| crystal | space group | case | functional | remark | result |
|---|---|---|---|---|---|
| Pb2ZrTiO6 | R3m | Mo on Pb's site, on the 3a site with 9 O neighbours at a mean 2.77 Å | DD-RSH-CAM | a lower state may be missing; less sure for a partly filled d or f shell; the carriers may be the host's own; a charge may not be stable | (-1/-4) charge transition level above the VBM 3.69 eV; (-1/-4) charge transition level below the CBM 0.70 eV |
| 2H-MoS2 | P63/mmc | interstitial Na | HSE06 + a hydrogenic model with r2SCAN's band mass | a lower state may be missing; this method missed its lab check | (+1/0) charge transition level above the VBM 1.36 eV; donor ionization energy (+1/0) 0.09 eV |